Simulation summary

crystal  space group  system  theory  remark  result
HoPdAs  Pnma  (101) surface  r2SCAN  -  surface energy 1.37 J/m2
BiNbSb2Te6  P3  -  r2SCAN+rVV10  the magnetic order is undecided  net moment 0.02 μB/atom
orthorhombic Ag2Zn2O5  Pna21  -  r2SCAN  -  density 6.75 g/cm³; energy above competing phases 89 meV/atom; cohesive energy 3.25 eV/atom
monoclinic VB2O4  P21/c  -  r2SCAN+DMFT at 600 K  -  magnetic ions' share of the states at the poorer edge of the gap by DMFT, taken as 0 if there is no gap or a wide band sets it 88 %
CaMgMo2N4  P-3m1  -  r2SCAN  -  volume 10.4 Å³/atom
monoclinic Y6O8(O2)  C2/m  -  r2SCAN  -  energy of formation -3.59 eV/atom
hexagonal FrNdPo2  P63/mmc  -  r2SCAN+rVV10  -  density 7.34 g/cm³
monoclinic Sc7Zr2S11  C2/m  -  r2SCAN+rVV10  -  change of volume with Li down to 0.05 V 91 %
orthorhombic FeNb4Te4  Ibam  double counting: fixed, bands: pbesol, kelvin: 600  PBEsol+DMFT at 600 K with a fixed double counting  -  magnetic ions' share of the states at the poorer edge of the gap by DMFT, taken as 0 if there is no gap or a wide band sets it 0.00 %
CuBe2P2N5  C2  -  r2SCAN  -  net moment 0.00 μB/atom
CaHg2Cl6  P-31m  -  HSE06  -  calculated least direct gap 3.92 eV; calculated band gap with spin-orbit coupling 3.45 eV
La2NiSi  Amm2  (001) surface, no spin  r2SCAN  -  surface energy 0.73 J/m2
tetragonal TiFe2  I4/mmm  -  r2SCAN  -  density 6.71 g/cm³; energy above competing phases 101 meV/atom; cohesive energy 4.79 eV/atom; states at Fermi level 0.82 per eV per atom
Ba3Sc4O9  P63/m  -  r2SCAN  -  density 5.24 g/cm³; energy above competing phases 49 meV/atom; cohesive energy 6.46 eV/atom
In12P10S3  Cc  -  r2SCAN+rVV10  -  energy of formation -0.42 eV/atom
tetragonal Fe2Ni  I4/mmm  -  r2SCAN  -  net moment 2.19 μB/atom